According to PBEsol, copper cobalt iodide (Cu$_2$CoI$_4$) (Fmm2) (+2.25% biaxial strain in the (001) plane) (remark: doubtful: two programs disagree under PBEsol) has a median optical excitation energy of 1.762 eV.

According to PBEsol, 3R β-CuCNS (R3m) has a median optical excitation energy of 5.022 eV.

According to MVS, Rb$_2$Na$_2$Au$_2$SbP (Pm) has a median optical excitation energy of 3.708 eV.

At the EV93 level, InNbP$_2$O$_8$ (C2/m) shows a median optical excitation energy of 6.317 eV.

At the r2SCAN+D3(BJ) level, beta-GaSe shows a median optical excitation energy of 5.113 eV.

At the HSE06 level, sodium cadmium indium sulfide (NaCd$_2$InS$_4$) (Fmm2) shows a median optical excitation energy of 6.864 eV.

At the r2SCAN level, iron nickel hafnium oxide (FeNiHf$_2$O$_6$) (R3) shows a median optical excitation energy of 7.219 eV.

At the r2SCANh level, K$_2$HgSiSSe$_3$ (Cm) shows a median optical excitation energy of 6.266 eV.

According to HSE06+BSE, zinc lutetium aluminum selenide (ZnLuAlSe$_4$) (I$\bar{4}$) (at 2 GPa) has a median optical excitation energy of 4.994 eV.

According to PBEsol, Al$_4$CO$_4$ (Cmc2$_1$) (+1% uniaxial strain along [100]) has a median optical excitation energy of 8.748 eV, a strain energy of 0.789 meV atom⁻¹ and a tension-positive uniaxial stress of 2.102 GPa.

According to r2SCAN, wadsleyite (Mg2SiO4) (Imma) (at 20 GPa) has a median optical excitation energy of 14.43 eV.

At the r2SCAN level, K$_2$SrPbGe$_2$O$_7$ (P3) shows a median optical excitation energy of 8.773 eV.

At the PBEsol level, sodium cadmium bromide (Na$_2$CdBr$_4$) (Cmmm) (-2.25% uniaxial strain along [001]) shows a median optical excitation energy of 7.804 eV, a strain energy of 1.672 meV atom⁻¹ and a tension-positive uniaxial stress of -0.746 GPa.